Calculated properties

1. chromium tantalum oxide (CrTaO₄) (space group No. 65), (010) surface plane, 9.8 Å slab: DFT (PBE) work function 5.43 eV